Task: estimate the r2SCAN+rVV10 result for tetragonal Fe4Ag5 [I4/mmm].
Answer: E_f 0.27 eV atom⁻¹

Task: estimate the DFT (PBEsol) result for tetragonal La2InTe [P4/mmm].
Answer: E_f -0.96 eV atom⁻¹

Q: What does DFT (PBEsol) give for tetragonal Zr4AgGa [I422]?
A: The E_f is -0.25 eV atom⁻¹.

Task: estimate the r2SCAN meta-GGA result for cubic Au3Rh [Pm-3m].
Answer: E_f 0.16 eV atom⁻¹